According to PBE, Nb2O6PbSr in P4/mmm, tetragonal ((001) in-plane biaxial strain of +3%) has a cell parameter a of 4.191 Å, a unit-cell edge length c of 8.024 Å, a density of 6.795 g/cm^3, an avg. NN distance rNN of 2.219 Å, a shortest Pb nearest-neighbour distance of 2.929 Å and a distance from lead to the furthest atom in its first coordination sphere of 2.963 Å. According to PBEsol, MoPt4Si6Zr in Pm, monoclinic (under uniaxial strain of +1.5% in the [001] direction) has a cell parameter a of 5.493 Å, a cell parameter along the b axis of 3.524 Å, a unit-cell edge length c of 9.494 Å, a density of 10.26 g/cm^3, an avg. NN distance rNN of 2.457 Å and a shortest Si nearest-neighbour distance of 2.400 Å. At the PBE level, Fe3Mn3ScSn6 in P6mm, hexagonal ((0001) in-plane biaxial strain of -0.75%) shows a cell parameter a of 5.366 Å, a unit-cell edge length c of 8.983 Å, a density of 8.078 g/cm^3, an avg. NN distance rNN of 2.732 Å, a shortest Sn nearest-neighbour distance of 2.703 Å and a distance from tin to the furthest atom in its first coordination sphere of 3.064 Å. At the PBEsol level, Ba2HfO4 in I4/mmm (-1% uniaxial strain along [001]) shows a cell parameter a of 4.154 Å, a unit-cell edge length c of 13.31 Å, a density of 7.481 g/cm^3, an avg. NN distance rNN of 2.232 Å, a shortest O nearest-neighbour distance of 2.077 Å and a distance from oxygen to the furthest atom in its first coordination sphere of 2.082 Å. At the PBE level, rhombohedral BiFeO3 in R3c, rhombohedral (under uniaxial strain of +1.6% in the [0001] direction) (remark: not the ground state) shows a cell parameter a of 5.565 Å, a unit-cell edge length c of 14.07 Å, a density of 8.260 g/cm^3, an avg. NN distance rNN of 2.056 Å, a shortest O nearest-neighbour distance of 1.984 Å and a distance from oxygen to the furthest atom in its first coordination sphere of 2.078 Å. As measured, unstrained BiFeO3 (R3c) has a density of 8.39 g/cm³ (polycrystal, X-ray). As measured, unstrained BiFeO3 (rhombohedral perovskite, R3c) has a = 5.581, c = 13.876 Å (298 K). At the PBE level, Co2In9Ni11 in C2/m, monoclinic shows a cell parameter a of 10.53 Å, a cell parameter along the b axis of 8.420 Å, a unit-cell edge length c of 9.078 Å and a β (conventional cell) of 125.2 degrees. According to PBEsol, ZrTa2C3 in C2/m (C2/m order with 50% unlike pairs) has a cell parameter a of 16.56 Å, a cell parameter along the b axis of 3.191 Å, a unit-cell edge length c of 5.526 Å, a density of 11.80 g/cm^3, an avg. NN distance rNN of 2.233 Å and a β (conventional cell) of 109.4 degrees. According to LDA, NbRu2IrO8 in Cmm2 (+1% uniaxial strain along [001]) has a cell parameter a of 6.384 Å, a cell parameter along the b axis of 6.512 Å, a unit-cell edge length c of 6.108 Å, a density of 8.047 g/cm^3, an avg. NN distance rNN of 1.946 Å and a shortest Ru nearest-neighbour distance of 1.912 Å. At the PBEsol level, AuCu3Sn4 in C2/m, monoclinic ((001) in-plane biaxial strain of +0.8%) shows a cell parameter a of 12.59 Å, a cell parameter along the b axis of 4.227 Å, a unit-cell edge length c of 7.203 Å, a density of 9.169 g/cm^3, an avg. NN distance rNN of 2.600 Å and a shortest Cu nearest-neighbour distance of 2.503 Å. At the PBE level, MgO6SnZn3 in R3m, rhombohedral (under uniaxial strain of +0.5% in the [1-100] direction) shows a cell parameter a of 3.394 Å, a unit-cell edge length c of 40.93 Å, a density of 5.329 g/cm^3, an avg. NN distance rNN of 2.024 Å, a shortest Zn nearest-neighbour distance of 2.010 Å and a distance from zinc to the furthest atom in its first coordination sphere of 2.285 Å. According to PBE, Ho2Mn2Si3Y in Cmcm, orthorhombic has a cell parameter a of 4.138 Å, a cell parameter along the b axis of 10.71 Å and a unit-cell edge length c of 13.75 Å. According to r2SCAN+rVV10, AlN in P63/mmc (at 3 GPa) has a cell parameter a of 3.090 Å, a unit-cell edge length c of 6.735 Å, a density of 2.444 g/cm^3, an avg. NN distance rNN of 1.784 Å and an average distance from the Al site to its 3 nearest neighbors of 1.784 Å. In experiments on AlN (graphite-like (g-AlN), P63/mmc), a = 3.08 Å (film, few-monolayer epitaxial layer on nitrided Si(111)). In experiments on AlN (phase not stated) at ambient pressure, the density is 3.26 g/cm³ (298 K, hexagonal). At the PBEsol level, RuCo2Si6 in P-3m1 shows a cell parameter a of 3.775 Å, a unit-cell edge length c of 9.647 Å, a density of 5.404 g/cm^3 and an avg. NN distance rNN of 2.288 Å. According to PBEsol, As3Ga4InSb2 in Cm, monoclinic has a cell parameter a of 13.88 Å, a cell parameter along the b axis of 4.196 Å, a unit-cell edge length c of 10.26 Å, a density of 5.500 g/cm^3, an avg. NN distance rNN of 2.513 Å and a β (conventional cell) of 119.4 degrees. According to PBE, BaHfO6SrTi in Pmmm, orthorhombic ((001) in-plane biaxial strain of -0.5%) has a cell parameter a of 4.089 Å, a cell parameter along the b axis of 5.735 Å, a unit-cell edge length c of 5.785 Å, a density of 6.699 g/cm^3, an avg. NN distance rNN of 2.176 Å and a shortest Hf nearest-neighbour distance of 2.044 Å. At the PBEsol level, 4H-SrMnO3 in P63/mmc (remark: not the ground state) shows a cell parameter a of 5.422 Å, a unit-cell edge length c of 9.060 Å, a density of 5.486 g/cm^3, an avg. NN distance rNN of 2.048 Å and a minimum pair distance r_min around Mn sites of 1.873 Å. As measured, it has a = 5.454, c = 9.092 Å (α, hexagonal four-layer, single crystal, X-ray diffraction). At the PBE level, MgSnSeTe in P4/mmm (-0.75% uniaxial strain along [110]) shows a cell parameter a of 4.214 Å, a unit-cell edge length c of 6.112 Å, a density of 5.350 g/cm^3, an avg. NN distance rNN of 2.966 Å, a shortest Mg nearest-neighbour distance of 2.966 Å and a distance from magnesium to the furthest atom in its first coordination sphere of 3.056 Å. At the PBE level, InN6Sc5 in C2/m, monoclinic ((001) in-plane biaxial strain of -1.6%) shows a cell parameter a of 16.41 Å, a cell parameter along the b axis of 3.173 Å, a unit-cell edge length c of 5.613 Å, a density of 5.081 g/cm^3, an avg. NN distance rNN of 2.222 Å and a shortest In nearest-neighbour distance of 2.283 Å. At the PBEsol level, CrNbS4 in Cmmm, orthorhombic (under uniaxial strain of -2% in the [001] direction) shows a cell parameter a of 8.073 Å, a cell parameter along the b axis of 8.184 Å, a unit-cell edge length c of 3.290 Å, a density of 4.174 g/cm^3, an avg. NN distance rNN of 2.319 Å and a shortest Cr nearest-neighbour distance of 2.274 Å. At the PBE level, MoO8TaV2 in Cmmm, orthorhombic (under uniaxial strain of -1.5% in the [100] direction) shows a cell parameter a of 6.507 Å, a cell parameter along the b axis of 6.700 Å, a unit-cell edge length c of 6.002 Å, a density of 6.432 g/cm^3, an avg. NN distance rNN of 1.975 Å and a shortest Mo nearest-neighbour distance of 1.950 Å. According to PBE, Al2Co2Cu in R-3m, rhombohedral ((0001) in-plane biaxial strain of -1.2%) has a cell parameter a of 2.652 Å, a density of 6.233 g/cm^3, an avg. NN distance rNN of 2.476 Å and a distance from cobalt to the furthest atom in its first coordination sphere of 2.652 Å. According to PBEsol, OsSbSe in P2_1/c, monoclinic ((001) in-plane biaxial strain of +2.4%) has a cell parameter a of 6.522 Å, a cell parameter along the b axis of 6.446 Å, a unit-cell edge length c of 6.373 Å, a density of 10.60 g/cm^3, an avg. NN distance rNN of 2.528 Å and a shortest Se nearest-neighbour distance of 2.468 Å. When unstrained OsSbSe (arsenopyrite type, P21/c) is measured, the density is 10.89 g/cm³ (298 K, X-ray density). According to PBE, Co3FeNi3Pt in P4mm, tetragonal has a cell parameter a of 3.609 Å, a unit-cell edge length c of 7.167 Å, a density of 10.74 g/cm^3, an avg. NN distance rNN of 2.513 Å, a shortest Ni nearest-neighbour distance of 2.497 Å and a distance from nickel to the furthest atom in its first coordination sphere of 2.610 Å. According to PBEsol, Cs2MgH2F2 in I4/mmm (-3% uniaxial strain along [001]) has a cell parameter a of 4.231 Å, a unit-cell edge length c of 14.18 Å, a density of 4.319 g/cm^3, an avg. NN distance rNN of 2.284 Å, a shortest Mg nearest-neighbour distance of 1.928 Å and a distance from magnesium to the furthest atom in its first coordination sphere of 2.115 Å.